Task: estimate the transition-state theory on rev-vdW-DF2//r2SCAN+rVV10 result for the etch step (*O)2SiF2 + HF(g) → (*O)SiF3 + *OH (HF breaking the Si-O back bond, with a neighbouring group of the surface as the proton's relay; once the site has reacted with 1 HF) on (101) α-cristobalite SiO2 bearing 4.9 NH2 groups per nm² (1.63 nm² supercell) (remark: r2SCAN+rVV10 missed its lab check on barriers; the surface is metastable, as it has a lower form).
Answer: log10 reaction rate (s⁻¹ per free site, from gas, 1 Torr, 25 °C) 1.1, log10 reaction rate (s⁻¹ per free site, from gas, 1 Torr, 250 °C) 1.3, log10 reaction rate (s⁻¹ per free site, from gas, 1 Torr, 600 °C) 1.5, log10 of the elementary-step rate constant in s⁻¹ from the adsorbed state at T = 25 °C 1.2, log10 of the elementary-step rate constant in s⁻¹ from the adsorbed state at T = 250 °C 5.6 and log10 of the elementary-step rate constant in s⁻¹ from the adsorbed state at T = 600 °C 8.0

Task: estimate the transition-state theory on rev-vdW-DF2//r2SCAN+rVV10 result for the reaction H2O(g) → OH* + H* (dissociative adsorption; OH goes to the Ge adatom and H to the Ge rest atom) at an adatom and the nearest rest atom (bare Ge and bare Ge) on clean Ge(111)-2×2 with adatoms (1.66 nm² cell) (remark: r2SCAN+rVV10 missed its lab check on barriers).
Answer: base-10 logarithm of the per-site rate (s⁻¹, per free site) of barrier crossing from the gas at 1 Torr and 300 °C -0.9, base-10 logarithm of the per-site rate (s⁻¹, per free site) of barrier crossing from the gas at 1 Torr and 400 °C -0.4, base-10 logarithm of the per-site rate (s⁻¹, per free site) of barrier crossing from the gas at 1 Torr and 500 °C 0.0, log10 k_ads→TS (k in s⁻¹) at 300 °C 6.4 and log10 k_ads→TS (k in s⁻¹) at 400 °C 7.1